Compound & Space group & System & Method & Result \\
\hline
TiBa3O5 & No. 140 & under an applied pressure of 4 GPa & PBE & lattice parameter a 7.269 Å; c lattice constant 11.85 Å; volumetric mass density 5.728 g/cm3; average distance from each atom to its closest neighbor 2.223 Å; shortest Ba–X distance (X in the first shell) 2.640 Å; longest Ba bond length in the first coordination shell 3.014 Å \\
aluminum orthoniobate & No. 119 & - & PBE+U & reciprocal of the direction-averaged inverse hole effective mass 2.653 m0 \\